r2SCAN+rVV10 gives GaMe3 adsorbed on GaAs(110), with one OH on each top Ga and one H on each top As (coverage 0.74 per nm², intact) (remark: the surface is metastable, as it has a lower form; at best metastable, as a reacted form is lower in r2SCAN+rVV10) an adsorption-induced deformation energy of the surface of 0.17 eV, an adsorbate deformation energy of 0.21 eV, an interaction energy of adsorbate and substrate frozen in their adsorbed geometries of -1.48 eV and a nonlocal dispersion component of E_ads of -0.32 eV.

r2SCAN+rVV10 gives iPrOH adsorbed on Si(111), with one Cl on each top Si atom (molecularly adsorbed at 0.87 per nm²) an adsorption-induced deformation energy of the surface of 0.00 eV, an adsorbate deformation energy of 0.00 eV, an interaction energy of adsorbate and substrate frozen in their adsorbed geometries of -0.27 eV and a nonlocal dispersion component of E_ads of -0.18 eV.

r2SCAN+rVV10 predicts that MeOH adsorbed on bare 4H-SiC(11-20) (molecularly adsorbed at 0.93 per nm²) (remark: at best metastable, as a reacted form is lower in r2SCAN+rVV10) has an adsorption-induced deformation energy of the surface of 0.31 eV, an adsorbate deformation energy of 0.19 eV, an interaction energy of adsorbate and substrate frozen in their adsorbed geometries of -2.28 eV, a nonlocal dispersion component of E_ads of -0.22 eV, a ΔZPVE upon adsorption of 0.04 eV and a maximum adsorbate vibrational wavenumber (harmonic approximation) of 3164 cm⁻¹.

r2SCAN+rVV10 gives Zr(NEtMe)4 adsorbed on fluorinated bixbyite In2O3(111), with 3.4 bridging F per nm² (coverage 0.56 per nm², intact) (remark: a bond of the surface opens) an adsorption-induced deformation energy of the surface of 0.97 eV, an adsorbate deformation energy of 1.41 eV, an interaction energy of adsorbate and substrate frozen in their adsorbed geometries of -5.26 eV and a nonlocal dispersion component of E_ads of -1.20 eV.